Computed values

NaBi in P4/mmm, no. 123, titanium dopant on a sodium site (TiNa), 1/16 substitution by DFT-LDA → density of states within about 0.4 eV of the Fermi level 0.414 states/eV per atom, spin polarisation near the Fermi level 13.98 %, net spin moment of the cell 0.726 μB, largest spin moment on one atom 0.810 μB
Sn in P6_3/mmc, no. 194, substitutional phosphorus impurity (PSn) (site 1 of 2), x_P = 3.12% by DFT (PBEsol) → density of states within about 0.4 eV of the Fermi level 0.161 states/eV per atom
Mo3B in Cmcm, no. 63, carbon dopant on a boron site (CB), 1/6 substitution by r2SCAN meta-GGA → density of states within about 0.4 eV of the Fermi level 0.603 states/eV per atom
Ta2NbC3 in I4/mmm, no. 139, boron dopant on a carbon site (BC) (next to 4 Nb and 2 Ta), 1/15 substitution by DFT (PBEsol) → density of states within about 0.4 eV of the Fermi level 0.306 states/eV per atom